DFT results

Task: estimate the MACE-MPA-0 (machine-learned potential) result for a neutral C interstitial (C_i) in 2H-carborundum (C-rich limit, 36-atom supercell).
Answer: defect formation energy 4.7 eV

Q: What does r2SCAN give for a neutral H interstitial defect (H_i) in wurtzite boron monophosphide (P-rich limit, 72-atom supercell) (remark: doubtful: it includes the strain energy of another functional's geometry)?
A: The defect formation energy is 2.9 eV.

Q: What does PW91 give for the neutral Al vacancy (VAl) (next to 1 As and 3 Sb) in Al2 As3 Ga2 Sb1 (R3m) (32-atom supercell, referenced to the pure elements) (remark: doubtful: it includes the strain energy of another functional's geometry)?
A: The defect formation energy is 2.0 eV.

Task: estimate the PBE result for the neutral Cd vacancy (VCd) (site 3 of 4) in Cd4 Hg2 S1 Se5 (Cm) (36-atom supercell, referenced to the pure elements).
Answer: defect formation energy 3.2 eV

Task: estimate the r2SCAN result for the neutral Se vacancy (VSe) in Cd4 S1 Se3 (Pm-3m) (32-atom supercell, referenced to the pure elements).
Answer: defect formation energy 2.4 eV

Q: What does r2SCAN give for a neutral C vacancy in Zr2TaC (P63/mmc) (32-atom cell, from the pure elements)?
A: The defect formation energy is 2.2 eV.

Q: What does PBEsol give for a neutral N vacancy in Ga3AlN2As2 (Cmm2) (32-atom cell, from the pure elements)?
A: The defect formation energy is 1.6 eV.

Task: estimate the SevenNet-0 (machine-learned potential) result for a neutral O interstitial in CdZnTe2 (P-4m2) (32-atom cell, from the pure elements).
Answer: defect formation energy -0.3 eV

Q: What does PET-OMAD-S (machine-learned potential) give for a neutral Ga vacancy in BaPtZnGa (R3m) (32-atom cell, from the pure elements)?
A: The defect formation energy is 1.6 eV.

Q: What does PET-OMat-S (machine-learned potential) give for a neutral Co-on-Fe antisite (CoFe) in FeCoB (iron cobalt boride) (Fmmm) (36-atom supercell, referenced to the pure elements)?
A: The defect formation energy is 0.1 eV.

Task: estimate the revTPSS result for a neutral S vacancy in chalcopyrite CuAlS2 (I-42d) (32-atom cell, from the pure elements) (remark: doubtful: it includes the strain energy of another functional's geometry).
Answer: defect formation energy 3.4 eV

Q: What does optB88-vdW give for the neutral Si vacancy (VSi) (site 1 of 4) in C1 Ge1 Si2 (P3m1) (32-atom supercell, referenced to the pure elements) (remark: doubtful: it includes the strain energy of another functional's geometry)?
A: The defect formation energy is -0.3 eV.